The (111) surface of diamond cubic Si [Fd-3m] (12.6 Å film, hydrogen-capped) was studied in AM05 (remark: doubtful: it includes the strain energy of another functional's geometry), where its γ (relative to bulk and molecular H2) equals 0.133 J m-2.